Simulation summary

r2SCAN+rVV10 gives MoCl5 adsorbed on a full inhibitor layer of 3-hexyne (bound by hexyne → C6H9* + ½ H2; 3.2 per nm²), less one molecule per cell, on distorted cubic TaN(100), bare (1.54 nm² supercell) (remark: its electronic state is in doubt; the ideal slab's distortion is peculiar to this cell) a d_min(Cl_molecule–Ta_surface) of 2.42 Å, a z-position of the precursor Mo relative to the top heavy atom of the undisturbed layer of -2.8 Å and a total Bader charge of the adsorbed molecule of -1.61 e.